{"compound": "HgZn4Te5 (mercury zinc telluride)", "space_group": "#44", "method": "r2SCAN meta-GGA", "average electron effective mass [m_0]": 0.09}
{"compound": "CsLiCdTe2 (cesium lithium cadmium telluride)", "space_group": "#119", "method": "HSE06 hybrid DFT", "average electron effective mass [m_0]": 0.20}
{"compound": "La2OSe2", "space_group": "#36", "method": "r²SCAN+rVV10", "average electron effective mass [m_0]": 0.61}
{"compound": "YBi3O4Se2", "space_group": "Amm2", "method": "DFT (PBEsol)", "remark": "doubtful", "average electron effective mass [m_0]": 0.58}
{"compound": "Sn3O4", "space_group": "P21/c", "method": "r²SCAN+rVV10", "average electron effective mass [m_0]": 0.52}
{"compound": "KIrS2 (potassium iridium sulfide)", "space_group": "#164", "method": "optB88-vdW", "average electron effective mass [m_0]": 0.44}
{"compound": "As3Fe2GeP5Si7", "space_group": "#1", "method": "DFT (PBEsol)", "average electron effective mass [m_0]": 0.48}
{"compound": "Sn8Te5S3", "space_group": "Cm", "method": "GLLB-SC", "remark": "doubtful", "average electron effective mass [m_0]": 0.24}
{"compound": "ScAsTe", "space_group": "Pnma", "method": "r2SCAN meta-GGA", "remark": "doubtful: the gap is so narrow that the bands may be inverted", "average electron effective mass [m_0]": 0.19}
{"compound": "In8S3Se3Te2", "space_group": "#8", "system": "isolated sheet, 1L", "method": "HISS", "average electron effective mass [m_0]": 0.22}
{"compound": "Ta2Cr2O11 (tantalum chromium oxide)", "space_group": "#166", "system": "isolated sheet, 1L", "method": "r²SCAN+rVV10", "average electron effective mass [m_0]": 0.81}
{"compound": "Al3As2GaIn2P4", "space_group": "#5", "method": "r2SCAN meta-GGA", "remark": "doubtful", "average electron effective mass [m_0]": 0.32}
{"compound": "S3Sb4Se3", "space_group": "#26", "method": "r²SCAN+D3(BJ)", "average electron effective mass [m_0]": 0.35}
{"compound": "SrAl2As2 (strontium aluminum arsenide)", "space_group": "#194", "method": "vdW-DF2", "average electron effective mass [m_0]": 0.33}
{"compound": "TaNb3Sn2O12 (tantalum niobium tin oxide)", "space_group": "#1", "method": "r²SCAN+D3(BJ)", "remark": "doubtful", "average electron effective mass [m_0]": 1.78}
{"compound": "In2Ga3PAs4", "space_group": "Imm2", "method": "HSEsol", "average electron effective mass [m_0]": 0.05}